DFT results

Pt<sub>2</sub>VSSe<sub>5</sub> [No. 156], spins antiparallel between neighbouring (10-10) planes by rVV10 -> atomic volume 21.3 Å^3/atom
Al<sub>3</sub>S<sub>4</sub> [No. 12] by r²SCAN+D4 -> D(E) averaged from about 0.2 eV below to about 0.2 eV above E<sub>F</sub> 0.160 states/eV per atom
orthorhombic SiS2 [Ibam] by HSE06+BSE -> electron–hole binding energy of the lowest direct excitonic state 1.157 eV, BSE refractive index at 589 nm 2.183
Al<sub>2</sub>FeSr [No. 11] by r²SCAN+rVV10 -> net spin moment 0.00 μB per atom
Zr<sub>2</sub>HfCo<sub>6</sub>Si<sub>6</sub> [No. 12] by r2SCAN meta-GGA -> atomic volume 13.2 Å^3/atom
zircon-type ScPO4 [I41/amd] by r2SCAN meta-GGA -> directionally averaged hole effective mass (harmonic mean) 2.435 m_e
C18H12Br4 [P-1] by rev-vdW-DF2 -> atomic volume 12.8 Å^3/atom
Cu<sub>2</sub>AgSc<sub>2</sub> [No. 139] by HSE06 hybrid DFT -> atomic volume 17.3 Å^3/atom
zinc tin trioxide [No. 155] by DFT-LDA -> bulk modulus K 187 GPa
In<sub>4</sub>Fe [No. 229] by HSE06 hybrid DFT (remark: doubtful) -> bulk modulus K 50 GPa
Pd<sub>7</sub>Fe<sub>2</sub>Mn<sub>5</sub> [No. 123], same cell size and shape as Mn<sub>5</sub>Fe<sub>2</sub>Ni<sub>7</sub> by DFT (PBEsol) -> average nearest-neighbor distance ⟨d<sub>NN</sub>⟩ 2.466 Å, average first-shell bond length around the Pd site 2.623 Å
iron cyanamide [No. 187] by DFT (PBEsol) -> formation enthalpy 0.14 eV atom⁻¹
NaCs<sub>2</sub>SbBr<sub>6</sub> [No. 225] by BEEF-vdW -> atomic volume 39.3 Å^3/atom
In<sub>3</sub>Se [No. 166] by SevenNet-0 (machine-learned potential) -> atomic volume 28.7 Å^3/atom
MgAsF5 [Immm] by DFT (PBEsol) -> atomic volume 13.6 Å^3/atom
Ni<sub>3</sub>W [No. 59] by HSE03 -> atomic volume 11.5 Å^3/atom
Ga4AlInN6 [Cmmm, #65], +1.6% uniaxial strain along [001], other dimensions held by TASK -> calculated lowest direct bandgap 2.642 eV
Pt3Si [C2/m], -3% biaxial strain in the (100) plane by DFT (PBEsol) -> atomic volume 14.3 Å^3/atom
Mo<sub>2</sub>VHfN<sub>4</sub> [No. 156], (0001)-plane biaxial strain: -0.5% by PBEsol+DMFT -> maximum dynamically screened moment of a d shell in the paramagnetic state 0.477 μB, largest equal-time local magnetic moment of any d shell 1.783 μB, ratio of the quasiparticle effective mass to the band mass 1.425
AlSn<sub>3</sub>La<sub>12</sub> [No. 123], same cell size and shape as La<sub>12</sub>Zn<sub>3</sub>Al by HSE06 hybrid DFT -> calculated bandgap energy 0.00 eV
Pt<sub>2</sub>NiGe<sub>2</sub> [No. 127], 5 GPa by r2SCAN meta-GGA (remark: doubtful) -> unit-cell parameter a 6.497 Å, c lattice constant 3.440 Å
C<sub>6</sub>H<sub>12</sub>N<sub>2</sub>O<sub>4</sub> [No. 2] by LC-ωPBE -> calculated bandgap energy 10.46 eV
A15 IrV<sub>3</sub>, shear strain of +4.5% between the [110] and [001] directions by r2SCAN meta-GGA (remark: doubtful) -> D(E) averaged from about 0.2 eV below to about 0.2 eV above E<sub>F</sub> 0.616 states/eV per atom
Pd2Co3Ni2 [R3m], -3% biaxial strain in the (11-20) plane by DFT (PBEsol) -> unit-cell parameter a 2.534 Å, c lattice constant 42.02 Å, volumetric mass density 10.52 g/cm3, average nearest-neighbor distance ⟨d<sub>NN</sub>⟩ 2.416 Å, minimum first-shell coordination distance d<sub>min</sub> of Co 2.355 Å, longest Co–neighbour distance in the first coordination sphere 2.645 Å
Sc2AsSb [Imma] by rMS-RPBEl (remark: doubtful: it includes the strain energy of another functional's geometry) -> formation enthalpy -1.16 eV atom⁻¹
monoclinic bismuth manganese trioxide [No. 15], ferromagnetic by AM05 -> D(E) averaged from about 0.4 eV below to about 0.4 eV above E<sub>F</sub> 0.153 states/eV per atom, spin polarisation of the electronic states near the Fermi level 62.83 %, largest on-site spin moment 3.985 μB [observed: BiMnO3 (monoclinic perovskite, C2): ordered moment = 3.2 μB (for Mn, 20 K, neutron powder diffraction)]
monoclinic RbAsBr4 [C2, #5] by r2SCAN meta-GGA -> formation enthalpy -1.10 eV atom⁻¹
ordered SnAs<sub>0.75</sub>P<sub>0.25</sub> [No. 221] by r2SCAN meta-GGA (remark: without LO-TO splitting) -> highest optical phonon frequency at Γ 173 cm-1
MgB<sub>2</sub>SiN<sub>4</sub> [No. 121] by DFT (PBEsol) -> electron effective mass m* 0.45 m_e
Pd<sub>2</sub>PtAl<sub>5</sub> [No. 139] by PET-OMat-S (machine-learned potential) -> bulk modulus K 130 GPa
V<sub>5</sub>Ge<sub>3</sub> [No. 193], under uniaxial strain of +2% in the [1-100] direction, other dimensions fixed by PET-OMat-S (machine-learned potential) -> ΔE vs. the undeformed cell 4.191 meV/atom, tension-positive uniaxial stress 4.641 GPa
PbBaO<sub>2</sub> [No. 123] by MACE-MPA-0 (machine-learned potential) (remark: without LO-TO splitting) -> highest optical phonon frequency at Γ 256 cm-1